1. Na3As-type Na₃P, V_Na⁰ defect (9-fold site), 24-atom cell, P-rich: PET-OMat-S (machine-learned potential) formation enthalpy 0.68 eV
2. magnesium scandium cobalt boride MgScCo₄B₄ in P4/mmm, tetragonal, V_Mg⁰ defect, 40-atom cell, from the pure elements: r2SCAN meta-GGA formation enthalpy 2.57 eV
3. RhAuCuZn intermetallic in F4̄3m, cubic, Au_Cu⁰ defect, 32-atom cell, from the pure elements: DFT (PBEsol) formation enthalpy 0.64 eV
4. KNa2YCl6 in R3, neutral Cl vacancy (site 1 of 2), 30-atom cell, from the pure elements: r²SCAN+D3(BJ) formation enthalpy 5.02 eV